| compound | case | method | remark | est. post-escape outward K.E. of F (recoil energy 5.745 eV) [eV] | est. post-escape outward K.E. of F (recoil energy 7.658 eV) [eV] |
|---|---|---|---|---|---|
| (110)-oriented molybdenum with 21.5 × 10¹⁴ fluorine atoms/cm² added to its bare surface | recoil ejection of F from the surface, 0.84 nm² slab at 0 K, outermost F launched along the outward normal, 1 bond to substrate Mo | r2SCAN molecular dynamics | not checked against measurements | 0.18 | 2.20 |